| compound | symmetry | case | functional | number of Li atoms inserted per formula unit |
|---|---|---|---|---|
| calcite-type FeBO3 | R-3c | element: Li | the filling of voids (a learned potential's choice of filling) | 1 |
| NdCu2Al | P63/mmc | - | the filling of voids (a learned potential's choice of filling) | 1 |